[HSE06@PBE] monoclinic NaOH [P21/m], (010) surface, 5.1 Å film: calculated band-gap energy = 4.11 eV